First-principles data

Mg2ZrIr2 in Cmmm, No. 65 was studied in DFT (r2SCAN), where its density of states at the Fermi energy equals 0.30 per eV per atom.
MgAu5Zn in P4/mmm, No. 123 was studied in DFT (r2SCAN), where its density of states at the Fermi energy equals 0.32 per eV per atom.
LaIr2P in Cmcm, No. 63 was studied in DFT (r2SCAN), where its density of states at the Fermi energy equals 0.32 per eV per atom.
Within DFT (r2SCAN), iridium(IV) sulfide in C2/m, No. 12 is found to have a density of states at the Fermi energy of 0.35 per eV per atom.
Within DFT (r2SCAN), Y2Ti3Si4 in P21/c, No. 14 is found to have a density of states at the Fermi energy of 0.65 per eV per atom.
ordered Mg0.75Zn0.25Ga in C2/m, No. 12 was studied in DFT (r2SCAN), where its density of states at the Fermi energy equals 0.33 per eV per atom.
Within DFT (r2SCAN), TiNbC2 in R-3m is found to have a density of states at the Fermi energy of 0.30 per eV per atom.
Nb2S3 in P21/m, No. 11 was studied in DFT (r2SCAN), where its density of states at the Fermi energy equals 0.43 per eV per atom.
Within DFT (r2SCAN), PuOs3B2 in P6/mmm, No. 191 is found to have a density of states at the Fermi energy of 0.62 per eV per atom.
Sc3TiCo8 in R3m, No. 160 was studied in DFT (r2SCAN), where its density of states at the Fermi energy equals 0.97 per eV per atom.
Within DFT (r2SCAN), Mg2AgAuAs2 in Pm is found to have a density of states at the Fermi energy of 0.051 per eV per atom.
BiScS2 in P2/c was studied in r2SCAN+rVV10, where its density of states at the Fermi energy equals 0.13 per eV per atom.
Within DFT (r2SCAN), ZrRh2Cu in P4/mmm, No. 123 is found to have a density of states at the Fermi energy of 0.72 per eV per atom.
PdAu8Sn2 in Immm, No. 71 was studied in DFT (r2SCAN), where its density of states at the Fermi energy equals 0.34 per eV per atom.
Ta5W4 in I4/mmm, No. 139 was studied in DFT (r2SCAN), where its density of states at the Fermi energy equals 0.78 per eV per atom.
Within DFT (r2SCAN), BaSrCa2Rh in P4/mmm, No. 123 is found to have a density of states at the Fermi energy of 0.66 per eV per atom.
Ag2RhF6 in P42/mnm, No. 136 was studied in DFT (r2SCAN), where its density of states at the Fermi energy equals 0.66 per eV per atom.
SrMgIr in Pnma, No. 62 was studied in DFT (r2SCAN), where its density of states at the Fermi energy equals 0.45 per eV per atom.
TlCuMnS3 in P21/m, No. 11 was studied in DFT (r2SCAN), where its density of states at the Fermi energy equals 0.32 per eV per atom.
Within DFT (r2SCAN), La5Al5Sn in P-6m2, No. 187 is found to have a density of states at the Fermi energy of 0.74 per eV per atom.
Within DFT (r2SCAN), HfZr2NiPd3As4 in Pm is found to have a density of states at the Fermi energy of 0.13 per eV per atom.
Within DFT (r2SCAN), ordered SrCu2In0.5Ga1.5 in P-4m2, No. 115 is found to have a density of states at the Fermi energy of 0.45 per eV per atom.
Sc3Zr3MnAs2 in P-62m, No. 189 was studied in DFT (r2SCAN), where its density of states at the Fermi energy equals 0.87 per eV per atom.
CaZr2F11 in Ibam, No. 72 was studied in DFT (r2SCAN), where its density of states at the Fermi energy equals 0.72 per eV per atom.
Within r2SCAN+rVV10, BiSbTe in Pnma is found to have a density of states at the Fermi energy of 0.019 per eV per atom.
Zr3Fe4Sn4 in Pnma, No. 62 was studied in DFT (r2SCAN), where its density of states at the Fermi energy equals 0.46 per eV per atom.
Within DFT (r2SCAN), La6IrIn3 in Pnnm, No. 58 is found to have a density of states at the Fermi energy of 0.73 per eV per atom.
La2Zr3Sn4 in P21/c, No. 14 was studied in DFT (r2SCAN), where its density of states at the Fermi energy equals 0.68 per eV per atom.
Gd2Sc2Tl2O in I4/mmm was studied in DFT (r2SCAN), where its density of states at the Fermi energy equals 0.22 per eV per atom.
Within DFT (r2SCAN), TaRh2Cu in P4/mmm, No. 123 is found to have a density of states at the Fermi energy of 0.14 per eV per atom.
TiCuSi in P-62m was studied in DFT (r2SCAN), where its density of states at the Fermi energy equals 0.26 per eV per atom.
YRhSi in P21/c was studied in DFT (r2SCAN), where its density of states at the Fermi energy equals 0.39 per eV per atom.